When triclinic CsMnTiS3 in P-1, #2 is calculated with DFT-HSE06, the calculated bandgap is 1.8 eV. We ran DFT-r2SCAN on orthorhombic Y2Ag2Ge3 in Cmcm, #63 and found that its atomic volume is 20 A^3/atom. We ran DFT-r2SCAN on Fe2MnSn in I4mm and found that its average Bader volume per Fe atom is 13.4 Å3, its average Bader volume per Mn atom is 12.5 Å3 and its average Bader volume per Sn atom is 19.2 Å3. We ran r2SCAN+rVV10 on trigonal CsRbNiH6 in P3m1, #156 and found that its E_hull is 39 meV atom⁻¹, its cohesive energy (E_coh) is 2.52 eV per atom and its volumetric mass density is 3.37 g cm⁻³. When monoclinic Rb2KNpO4 in C2/m, #12 is calculated with DFT-r2SCAN, the distance between the nearest neptunium and oxygen atoms is 1.99 Å, the distance between the nearest potassium and oxygen atoms is 2.69 Å and the distance between the nearest rubidium and oxygen atoms is 2.77 Å. We ran DFT-r2SCAN on monoclinic NaPdZr2F11 in C2/m, #12 and found that its maximum spin moment within an atomic sphere is 1.47 Bohr magnetons. We ran DFT-r2SCAN on orthorhombic La2RhSi in Amm2, #38 and found that its bulk modulus is 65 GPa. When Y2BiAs in R-3m is calculated with r2SCAN+rVV10, the position of the reflectivity dip is 560 nm and the reflectivity at the dip is 34 %.